Simulation summary

scheelite YNbO4 (+1% equibiaxial strain in (001)) was studied in DFT-PBEsol (remark: doubtful), where its harmonic mean of the directional hole effective masses equals 2.002 m_0.
cubic NaGdRuH6 (F-43m) was studied in DFT-r2SCAN (remark: doubtful), where its harmonic mean of the directional hole effective masses equals 6.209 m_0.